Computed values

Mo₄W₃Ta (Pmmm), -0.75% biaxial strain in the (100) plane
functional: PET-OMat-S (machine-learned potential)
remark: without LO-TO splitting
highest phonon wavenumber at q = 0 (without LO–TO splitting): 263 cm-1

Co2N (Pnnm), +1.6% biaxial strain in the (001) plane
functional: LDA (VWN)
density of states N(E) averaged over approximately EF ± 0.2 eV: 0.890 states/eV per atom

GaRbGe (P6₃/mmc)
functional: PBEsol
remark: doubtful: the gap is so narrow that the bands may be crossed or inverted
computed band gap: 0.13 eV

TaNTe (R3̄m)
functional: LDA
remark: doubtful: it includes the strain energy of another functional's geometry
ΔHf: -0.95 eV/atom

Au₂CdF₈ (C2/m)
functional: r2SCAN+rVV10
ΔHf: -1.55 eV/atom

Hg₃MgS₂Se₂ (R3m)
functional: CAM-B3LYP+SOC
computed smallest direct gap: 2.650 eV

InNaRb₂F₆ (I4/m)
functional: PBEsol
ΔHf: -2.75 eV/atom

Al₇AuBa₂ (P4̄m2)
functional: AM05
density of states N(E) averaged over approximately EF ± 0.2 eV: 0.360 states/eV per atom

ScLiK₂I₂Br₄ (I4/m), +1.5% biaxial strain in the (110) plane, other dimensions held
functional: PBEsol
computed band gap: 2.84 eV

MgZr₂ScN (P4/mmm)
functional: LDA
density of states N(E) averaged over approximately EF ± 0.2 eV: 0.464 states/eV per atom

SrAs₂Se₂S₂ (P1)
functional: GW (G₀W₀@HSE06)
computed band gap: 2.44 eV

scheelite-type MoBaO₄ (I4₁/a), +1.6% uniaxial strain along [100]
functional: DD-r2SCANH
computed band gap: 7.02 eV
experimental value: unstrained MoBaO4 (scheelite, I41/a): optical gap 4.3 eV (powder, solid-state synthesis at 900 C, crystallite size 154 nm, UV-Vis absorption)

InScYN₃ (P3m1)
functional: SG4
static dielectric constant: 43.8

Ta4N3 (I4/mmm), +0.8% uniaxial strain along [001]
functional: TM
computed band gap: 0.00 eV

B₂NP (P3m1), at 16 GPa
functional: SCAN
computed smallest direct gap: 1.358 eV

Sn₄SSe₂Te (P2/m), on the lattice of Pb4SSe2Te
functional: SevenNet-0 (machine-learned potential)
lowest zone-center optical phonon frequency (negative if imaginary): -81.04 cm-1